Calculated properties

With CCSD(T)//ωB97X-D3(BJ), we obtain for the gas-phase dissociation InCl2(NC4H8) → InCl2 + NC4H8 (ligand: pyrrolidino) (remark: not checked against measurements) a dissociation energy at 0 K of 2.46 eV. With B2GP-PLYP-D3(BJ)//ωB97X-D3(BJ), we obtain for the gas-phase dissociation TeMe(NEt2) → TeMe + NEt2 (remark: not checked against measurements) a dissociation energy at 0 K of 1.69 eV. With CCSD(T)//ωB97X-D3(BJ), we obtain for the gas-phase dissociation HNsBu2 → CH3CH2CH(CH3)NH + CH3CHCH2CH3 (parent molecule: di-sec-butylamine) (remark: not checked against measurements) a dissociation energy at 0 K of 3.48 eV. With B2GP-PLYP-D3(BJ)//ωB97X-D3(BJ), we obtain for the gas-phase dissociation PMe2(OiPr) → PMe(OiPr) + CH3 (remark: not checked against measurements) a dissociation energy at 0 K of 2.92 eV. With PBE0-D3(BJ)//ωB97X-D3(BJ), we obtain for the gas-phase dissociation BMe2(acac) → BMe(acac) + CH3 (acac: acetylacetonato) (remark: not checked against measurements) a dissociation energy at 0 K of 2.16 eV. With ωB97M-V//ωB97X-D3(BJ), we obtain for the unimolecular decomposition of ScCl2(NiPr2)(g) to ScCl(NiPr2)(g) and Cl(g) (remark: not checked against measurements) a dissociation energy at 0 K of 5.37 eV. Calculations on the gas-phase dissociation YCl2(OtBu) → YCl(OtBu) + Cl with B2GP-PLYP-D3(BJ)//ωB97X-D3(BJ) (remark: not checked against measurements) yield a dissociation energy at 0 K of 5.24 eV. Calculations on the gas-phase dissociation Ni(CO)2(NCMe) → Ni(CO)(NCMe) + CO (NCMe: acetonitrile) with r2SCAN-D4//ωB97X-D3(BJ) (remark: not checked against measurements) yield a dissociation energy at 0 K of 1.65 eV. With ωB97M-V//ωB97X-D3(BJ), we obtain for the gas-phase dissociation Co(CO)2(NO)(NMe3) → Co(CO)(NO)(NMe3) + CO (remark: not checked against measurements; spin-contaminated) a dissociation energy at 0 K of 1.06 eV. With PBE0-D3(BJ)//ωB97X-D3(BJ), we obtain for the gas-phase dissociation Hf(NMe2)3(NSi2H6) → Hf(NMe2)2(NSi2H6) + NMe2 (remark: not checked against measurements) a dissociation energy at 0 K of 3.99 eV. With PBE0-D3(BJ)//ωB97X-D3(BJ), we obtain for the gas-phase dissociation VCl3(NiPr2) → VCl2(NiPr2) + Cl (remark: not checked against measurements) a dissociation energy at 0 K of 3.28 eV. Calculations on the gas-phase dissociation ScCl3(NHMe2) → ScCl3 + HNMe2 with CCSD(T)//ωB97X-D3(BJ) (remark: not checked against measurements) yield a dissociation energy at 0 K of 1.96 eV.